## CaMn0.5Mo0.5O3 (Pnma, No. 62), randomly substituted solid solution
r²SCAN+U results
site-averaged size of the atomic-sphere spin moment on manganese: 3.34 Bohr magnetons
site-averaged size of the atomic-sphere spin moment on molybdenum: 0.39 Bohr magnetons

## Bi2Ge0.75Mn0.25Te4 (R-3m), random alloy
r²SCAN+rVV10 results
site-averaged size of the atomic-sphere spin moment on manganese: 4.45 Bohr magnetons

## Rh0.062Cd0.938Se (P63mc, No. 186), randomly substituted solid solution
r²SCAN+rVV10 results
site-averaged size of the atomic-sphere spin moment on rhodium: 1.13 Bohr magnetons

## Mn0.25Mg0.75V2O4 (I41/a, No. 88), randomly substituted solid solution
r²SCAN+U results
site-averaged size of the atomic-sphere spin moment on manganese: 4.00 Bohr magnetons
site-averaged size of the atomic-sphere spin moment on vanadium: 1.51 Bohr magnetons

## Zr1.25Y3.75Ge3 (P63/mcm, No. 193), randomly substituted solid solution
r²SCAN results
site-averaged size of the atomic-sphere spin moment on zirconium: 0.18 Bohr magnetons

## Ni0.5Co1.5GeO4 (Fd-3m), random alloy
r²SCAN+U results
site-averaged size of the atomic-sphere spin moment on cobalt: 2.61 Bohr magnetons
site-averaged size of the atomic-sphere spin moment on nickel: 1.70 Bohr magnetons
site-averaged size of the atomic-sphere spin moment on oxygen: 0.11 Bohr magnetons

## Ca0.7Ba1.3CuO3 (Immm, No. 71), randomly substituted solid solution
r²SCAN results
site-averaged size of the atomic-sphere spin moment on copper: 0.43 Bohr magnetons

## Ni0.75Co0.25TiO3 (R-3), random alloy
r²SCAN+U results
site-averaged size of the atomic-sphere spin moment on cobalt: 2.58 Bohr magnetons
site-averaged size of the atomic-sphere spin moment on nickel: 1.69 Bohr magnetons
site-averaged size of the atomic-sphere spin moment on oxygen: 0.05 Bohr magnetons